Simulation summary

With r2SCAN meta-GGA, we obtain for Ga3BAs4 (Cm, #8) a transverse speed of sound in a polycrystal of 3.279 km/s and an elastic Debye temperature of 395.9 K.
Calculations on YScCSe (P63mc, #186) with r2SCAN+rVV10+SOC yield a volume of 18.2 Å³ per atom.
With HSE12s, we obtain for Fe2Co (P-3m1, #164) (+1.2% biaxial strain in the (0001) plane) a density of states within about 0.2 eV of the Fermi level of 0.388 states/eV per atom, a spin polarisation near the Fermi level of -49.27 % and a largest spin moment on one atom of 3.191 μB.
With GAM, we obtain for Sr2MgHg3 (Cm, #8) (on the lattice of Sr2MgIn3) a density of states within about 0.2 eV of the Fermi level of 0.730 states/eV per atom.
With WC, we obtain for MgLa2Co2 (Cmmm) (remark: doubtful: it includes the strain energy of another functional's geometry) a formation energy of -0.03 eV per atom.
With MACE-MPA-0 (machine-learned potential), we obtain for Hf4N3 (R-3m, #166) (+3% biaxial strain in the (0001) plane, other dimensions held) an energy relative to the unstrained cell of 37.42 meV/atom and a mean in-plane stress, positive in tension of 14.15 GPa.
With HSE06 hybrid DFT, we obtain for Y4N2STeSe (P-1, #2) (P-1 order with 60% unlike pairs) a calculated band gap of 2.13 eV.
With TASK, we obtain for Sn2PtS6 (P-3m1, #164) a hole mass (harmonic mean over directions) of 2.767 m_e.